Computed values

formula & system & theory & remark & result \\
\hline
gas-phase dissociation LaMe2⁺ → LaMe + CH3⁺ & - & ωB97M-V//ωB97X-D3(BJ) & not checked against measurements & dissociation energy (T = 0 K) 7.14 eV \\
interstitial H in amorphous In-Ga-Zn oxide (In:Ga:Zn = 5:1:6) & 162-atom sample no. 6, Fermi level at the conduction band minimum, against ½H2 & HSE06 hybrid DFT & a learned potential made the glass; not checked against measurements & ΔE$_{f}$ of the most stable configuration among the sites, q = +1 -0.93 eV; E$_{form}$ at the most stable site (q = -1, hydride only for q = -1) 0.85 eV \\